Simulation summary

Q: What does SOGGA11 give for LaO6PbSb (P312) (-1% biaxial strain parallel to (11-20))?
A: The mean electronic relative permittivity is 3.968 and the long-wavelength refractive index (mean over directions) is 1.992.

Q: What does r2SCAN give for BeN2Si (I-42d)?
A: The mean electronic relative permittivity is 4.138, the long-wavelength refractive index (mean over directions) is 2.034 and the birefringence (extraordinary less ordinary index) is -0.038.

Q: What does PBEsol give for LiNbRhTl (F-43m) (remark: doubtful)?
A: The mean electronic relative permittivity is 27.49 and the long-wavelength refractive index (mean over directions) is 5.243.

Task: estimate the r2SCAN result for Ca3O8Ta2 (R-3m).
Answer: mean electronic relative permittivity 3.405, long-wavelength refractive index (mean over directions) 1.845 and birefringence (extraordinary less ordinary index) 0.039

Q: What does PBEsol give for CdS (P63mc) (at 6 GPa) (remark: doubtful)?
A: The mean electronic relative permittivity is 6.315 and the long-wavelength refractive index (mean over directions) is 2.513.
When CdS (greenockite, P63mc) at ambient pressure is measured, the refractive index is 2.506 (at 589 nm). When CdS (wurtzite, P63mc) at ambient pressure is measured, the electronic permittivity is 5.32 (298 K).

Task: estimate the PBEsol result for LiNa2Rh3Sn3Zr3 (Imm2).
Answer: mean electronic relative permittivity 18.35 and long-wavelength refractive index (mean over directions) 4.284

Task: estimate the PBEsol result for SrLa2ZnO5 (I4/mcm).
Answer: mean electronic relative permittivity 4.781, long-wavelength refractive index (mean over directions) 2.187 and birefringence (extraordinary less ordinary index) -0.053

Q: What does PBEsol+U give for Li2N2Ti (P-3m1)?
A: The mean electronic relative permittivity is 8.529 and the long-wavelength refractive index (mean over directions) is 2.920.

Task: estimate the PBEsol result for O6Sc3Y (R-3).
Answer: mean electronic relative permittivity 4.394, long-wavelength refractive index (mean over directions) 2.096 and birefringence (extraordinary less ordinary index) -0.131

Q: What does PBEsol give for CuSe2Y (Pnma) (remark: doubtful)?
A: The mean electronic relative permittivity is 9.858, the mean lattice thermal conductivity at 300 K is 1.450 W/(m K), the mean lattice thermal conductivity at 300 K with a single isotope of each element is 1.455 W/(m K) and the long-wavelength refractive index (mean over directions) is 3.140.

Q: What does PBEsol give for BaAg2SiSe3S (Cm) (remark: doubtful)?
A: The mean electronic relative permittivity is 7.670 and the long-wavelength refractive index (mean over directions) is 2.769.

Task: estimate the SG4 result for Ac4BrClN2O2 (Cm).
Answer: mean electronic relative permittivity 5.058 and long-wavelength refractive index (mean over directions) 2.249

Task: estimate the r2SCAN+D4 result for BaMgTeSe (Pm).
Answer: mean electronic relative permittivity 6.051 and long-wavelength refractive index (mean over directions) 2.460

Q: What does LDA give for F6MgSn (Fm-3m) (P = 16 GPa)?
A: The mean electronic relative permittivity is 1.990, the long-wavelength refractive index (mean over directions) is 1.411 and the birefringence (extraordinary less ordinary index) is 0.000.

Q: What does r2SCAN give for Cs2HfBrI5 (I4mm)?
A: The mean electronic relative permittivity is 3.645, the long-wavelength refractive index (mean over directions) is 1.909 and the birefringence (extraordinary less ordinary index) is -0.040.

Task: estimate the r2SCAN result for GaNbO4 (C2/m).
Answer: mean electronic relative permittivity 4.213 and long-wavelength refractive index (mean over directions) 2.053

Task: estimate the PBEsol result for Ag2HgS4Si (I-42m) (remark: doubtful).
Answer: mean electronic relative permittivity 8.450 and long-wavelength refractive index (mean over directions) 2.907

Task: estimate the r2SCAN result for BaO5SiZr (C2/c).
Answer: mean electronic relative permittivity 3.557 and long-wavelength refractive index (mean over directions) 1.886

Task: estimate the PBEsol result for Al3Ca2GaTe8 (Pm) (remark: doubtful).
Answer: mean electronic relative permittivity 9.251 and long-wavelength refractive index (mean over directions) 3.042

Task: estimate the PBEsol result for N4Sr2TiZr (P4mm) (lattice parameters set to Ba2ZrTiN4 values) (remark: doubtful: two programs disagree under PBEsol).
Answer: mean electronic relative permittivity 7.773 and long-wavelength refractive index (mean over directions) 2.788

Task: estimate the r2SCAN result for O3PdSr (P6_322).
Answer: mean electronic relative permittivity 4.813 and long-wavelength refractive index (mean over directions) 2.194

Task: estimate the r2SCAN result for O4PTa (Amm2).
Answer: mean electronic relative permittivity 3.776 and long-wavelength refractive index (mean over directions) 1.943

Task: estimate the PBEsol result for Ac2Cs2SSe3 (Pm).
Answer: mean electronic relative permittivity 4.984 and long-wavelength refractive index (mean over directions) 2.232

Task: estimate the r2SCAN+D3(BJ) result for MoN6W2 (C222) (P = 1.5 GPa) (remark: doubtful).
Answer: mean electronic relative permittivity 9.967 and long-wavelength refractive index (mean over directions) 3.157